Simulation summary

Compound & Symmetry & Case & Functional & Remark & Result \\
\hline
silicon carbide (SiC) & P63mc & B interstitial at the Si-core 30° basal Shockley partial dislocation, 4H polytype, Burgers vector 1/3⟨1-100⟩, line along ⟨11-20⟩, glide plane (0001), core structure: glide set, with its core atoms paired along the line, one defect per 12.3 Å of line & r²SCAN & not checked against measurements & charge transition level ε(+1/0) at the dislocation core, relative to the bulk VBM 1.97 eV; charge transition level ε(0/-1) at the dislocation core, relative to the bulk VBM 2.06 eV; ε(+3/+2) − E_VBM in the bulk 0.56 eV; ε(+2/+1) − E_VBM in the bulk 1.12 eV; ε(+1/-1) − E_VBM in the bulk 2.16 eV \\
AlSb & F-43m & interstitial Zn at the Al core of the 30° Shockley partial, Burgers vector 1/6⟨112⟩, line along ⟨110⟩, glide plane (111), core structure: glide set, with its core atoms paired along the line, one defect per 17.5 Å of line & r²SCAN & not checked against measurements & charge transition level ε(+2/0) at the dislocation core, relative to the bulk VBM 0.67 eV; ε(+2/+1) − E_VBM in the bulk 0.16 eV; ε(+1/0) − E_VBM in the bulk 0.37 eV \\
silicon (Si) & Fd-3m & Mo_Si at the 60° perfect dislocation, Burgers vector 1/2⟨110⟩, line along ⟨110⟩, glide plane (111), core structure: glide set, with a 5/7 ring and its core atoms paired along the line, one defect per 15.4 Å of line & r²SCAN & not checked against measurements & charge transition level ε(+1/0) at the dislocation core, relative to the bulk VBM 0.30 eV \\
gallium arsenide (GaAs) & F-43m & V_Ga at the As core of the perfect 60° dislocation, Burgers vector 1/2⟨110⟩, line along ⟨110⟩, glide plane (111), core structure: glide set, with a 5/7 ring and a single period, one defect per 16.0 Å of line & r²SCAN & not checked against measurements & ε(+1/-1) − E_VBM in the bulk 0.19 eV; ε(-1/-2) − E_VBM in the bulk 0.30 eV; ε(-2/-3) − E_VBM in the bulk 0.53 eV \\